Computed values

- near-interface oxygen vacancy in a-La2O3/a-HfO2, 0.5 Å into the amorphous La2O3 from interface 1, total charge 0, reaction: the O vacancy + H2 → 2 H on its cations: HISS (remark: one path at one site in one model; the H2 is bound to the site; a doubtful saddle; no saddle lies above both ends; not checked against measurements) energy of the transition state relative to the neutral site alone and H2 in the gas 0.20 eV
- an O vacancy near the interface of orthorhombic HfO2(100) on amorphous SiO2, 3.0 Å into the orthorhombic HfO2 from interface 1, total charge 0, reaction: among the atoms of the O vacancy + H2, a step that breaks Hf-H and forms Hf-H and Hf-H: r2SCAN+rVV10 (remark: one path at one site in one model; a more direct path may be much lower; a doubtful saddle; no saddle lies above both ends; not checked against measurements) energy of the transition state relative to the neutral site alone and H2 in the gas -0.65 eV